Q: What does r²SCAN+rVV10 give for monoclinic (P21/c) Hf0.5Zr0.5O2 with La on 12.5% of the cation sites and compensating vacancies on 3.12% of the O sites (clamped to the polar phase's (001) plane at -2% biaxial strain, in its own lowest orientation, one quasi-random Hf14Zr14La4O62 cell)?
A: The effective coordination number of O is 3.2 and the mean bond length of O is 2.124 Å.

Q: What does r²SCAN+rVV10 give for Ru/Ti(0001) (single adatom) (remark: this method missed its lab check on metal adatoms)?
A: The adsorption energy from the free atom (negative if bound) is -6.458 eV.